## glassy SrTiO<sub>3</sub>, reaction Sr-O + HF → Sr-F + H-O of one molecule with one Sr-O bond, at one 2.55 Å bond picked for a low transition state, with the attacked Sr bonded to 6 O, and the leaving O to 1 Ti and 3 Sr at angles of 93°, 100° and 143° to the bond, in the product
r2SCAN+rVV10 results
remark: a learned potential made the glass; other bonds change too; the molecule falls apart with no barrier; the attacked bond doesn't fully break
attacked-Sr Bader charge: 1.63 e
net Bader charge on the departing O: -1.39 e
Bader charge of the fluorine from the molecule: -0.86 e
q<sub>Bader</sub>(transferred H): 0.65 e